r²SCAN+rVV10+SOC gives a neutral Vac_Ir center (site 3 of 3) in Y2Ir4GaGe3 [P-4m2] (cell size N_atoms = 30) a DOS within ~0.4 eV of E_F of 0.444 states/eV per atom.